Calculated properties

CeThO4 [R-3m], (0001) surface by r2SCAN+rVV10 -> surface energy σ 1.13 J/m^2
(011̄2) BaYO₂ surface [R3̄m, rhombohedral] by r2SCAN+rVV10 -> surface energy σ 0.82 J/m^2
(213̄0) Ba₃Pt₄Au₁₁ surface [P6̄2m, hexagonal] by r2SCAN -> surface energy σ 1.02 J/m^2
UCo15Ga16 [Fm-3m], (111) surface by r2SCAN -> surface energy σ 1.53 J/m^2
(0001) ScGaO₃ surface [P6₃/mmc, hexagonal] by r2SCAN -> surface energy σ 1.45 J/m^2
Y3Sc7O14 [Cm], (31-2) surface by r2SCAN -> surface energy σ 1.25 J/m^2
(101̄2) SmPd₂Pb surface [P6₃/mmc, hexagonal] by r2SCAN -> surface energy σ 1.04 J/m^2
Na2Ba3Ca5B6N12 [P2/m], (021) surface by r2SCAN -> surface energy σ 1.05 J/m^2
(010) Hg₃Bi₄Sb₂ surface [P1̄, triclinic] by r2SCAN+rVV10 (remark: perhaps lowered by a distortion) -> surface energy σ 0.40 J/m^2
(110) CaNiSb₂ surface [I4̄2d, tetragonal], ISPIN = 1 by r2SCAN+rVV10 -> surface energy σ 0.14 J/m^2
ErCl2 [R3m], (0001) surface by r2SCAN+D4 -> surface energy σ 0.08 J/m^2
(011̄2) Tl₃AsSe₃ surface [R3m, rhombohedral] by r2SCAN+rVV10 -> surface energy σ 0.25 J/m^2